orthorhombic Hf5 Mo1 (Cmmm) / r2SCAN+D3(BJ)-ATM / atomic volume 20.9 Å³/atom
tetragonal Ba1 Si1 Sr1 (P4$_2$/mmc) / r2SCAN meta-GGA / atomic volume 40.1 Å³/atom
trigonal S2 Te1 Zn3 (P3m1), -1% biaxial strain in the (0001) plane / Stillinger-Weber (force field) / atomic volume 22.7 Å³/atom
CSi5 (Imm2) / r2SCAN meta-GGA / atomic volume 16.3 Å³/atom